First-principles data

Crystal & Symmetry & Case & Method & Calculated bandgap [eV] \\
\hline
CuZnO2 & #156 & uniaxial strain ε = +1% along [1-100] & DFT-PBEsol & 0.00 \\